First-principles data

Task: estimate the ωB97X-D3(BJ) result for an intermediate of the gas-phase ligand exchange TaF5 + Al(N(CH3)2)3 → Ta(N(CH3)2)F4 + Al(N(CH3)2)2F (singlet, with both the old and the new bonds).
Answer: Ta–F distance (bond broken in the reaction) 2.08 angstrom, bond order (Mayer) of the Ta–F bond broken on going from reactants to products 0.50, Al–N distance (bond broken in the reaction) 1.97 angstrom, bond order (Mayer) of the Al–N bond broken on going from reactants to products 0.56, distance between the Ta and N atoms that become bonded in the reaction 2.17 angstrom and Mayer bond order of the Ta–N bond formed in the reaction 0.71

Task: estimate the ωB97X-D3(BJ) result for the gas-phase ligand exchange TaF5 + AlH(CH3)2 → TaHF4 + Al(CH3)2F.
Answer: length of the reacting Ta–F bond in the first reactant 1.85 angstrom, BO_Mayer(Ta–F) of the reacting bond in reactant 1 1.07, Ta Hirshfeld charge (first reactant) 1.04 e, length of the aluminum–hydrogen bond that reacts in the second reactant 1.59 angstrom, Mayer's bond order for the reacting aluminum-hydrogen bond in the second-listed reactant 0.94 and q$_{Hirshfeld}$(Al) in reactant 2 0.55 e

Q: What does ωB97X-D3(BJ) give for gaseous TaF⁻ (quartet, anion of: tantalum monofluoride)?
A: The distance between the tantalum and fluorine atoms is 1.929 angstrom.

Q: What does ωB97X-D3(BJ) give for the pre-reaction complex of the gas-phase protolysis TaF$_{5}$ + (CH$_{3}$)$_{3}$CNH$_{2}$ → Ta((CH$_{3}$)$_{3}$CNH)F$_{4}$ + HF (singlet)?
A: The Ta–F distance (bond broken in the reaction) is 1.89 angstrom, the bond order (Mayer) of the Ta–F bond broken on going from reactants to products is 0.99, the H–N distance (bond broken in the reaction) is 1.02 angstrom, the bond order (Mayer) of the H–N bond broken on going from reactants to products is 0.95, the distance between the Ta and N atoms that become bonded in the reaction is 2.31 angstrom and the Mayer bond order of the Ta–N bond formed in the reaction is 0.46.

Task: estimate the ωB97X-D3(BJ) result for the product complex of the gas-phase ligand exchange TaF5 + SiH2I2 → TaF4I + SiH2FI (singlet).
Answer: Ta–F distance (bond broken in the reaction) 2.29 angstrom, bond order (Mayer) of the Ta–F bond broken on going from reactants to products 0.22, Si–I distance (bond broken in the reaction) 3.54 angstrom, bond order (Mayer) of the Si–I bond broken on going from reactants to products 0.06, distance between the Ta and I atoms that become bonded in the reaction 2.71 angstrom and Mayer bond order of the Ta–I bond formed in the reaction 1.01

Task: estimate the ωB97X-D3(BJ) result for the post-reactive complex for TaF₅ + AlCl₃ → TaClF₄ + AlCl₂F (ligand exchange, gas phase) (singlet spin state).
Answer: Ta–F distance (bond broken in the reaction) 2.12 angstrom, bond order (Mayer) of the Ta–F bond broken on going from reactants to products 0.41, Al–Cl distance (bond broken in the reaction) 4.83 angstrom, bond order (Mayer) of the Al–Cl bond broken on going from reactants to products 0.00, distance between the Ta and Cl atoms that become bonded in the reaction 2.25 angstrom and Mayer bond order of the Ta–Cl bond formed in the reaction 1.27

Task: estimate the ωB97X-D3(BJ) result for gaseous TaF3Cl⁻ (singlet, anion of: chlorotrifluorotantalum).
Answer: center-to-ligand Ta-F separation 1.911 angstrom, distance between the tantalum and chlorine atoms 2.386 angstrom, minimum bond angle θ(Cl–Ta–F) 90 deg, widest Cl–Ta–F angle 180 deg, smallest F–Ta–F bond angle 90 deg and max. bond angle F-Ta-F 180 deg